Simulation summary

Within PET-OMat-S (machine-learned potential), Hg4MgS2Se3 (space group R3m, no. 160) is found to have a shear modulus (Hill average) of 15.48 GPa, a Young's modulus (Hill average) of 41.58 GPa, an elastic constant C11 of 70.35 GPa, an elastic constant C12 of 33.32 GPa, an elastic constant C13 of 29.09 GPa and an elastic constant C33 of 74.87 GPa.

AlHfMgO6Sc (space group R3, no. 146) was studied in MACE-MPA-0 (machine-learned potential), where its shear modulus (Hill average) equals 85.66 GPa, its Young's modulus (Hill average) equals 219.4 GPa, its elastic constant C11 equals 315.6 GPa, its elastic constant C12 equals 130.4 GPa, its elastic constant C13 equals 92.47 GPa and its elastic constant C33 equals 255.9 GPa.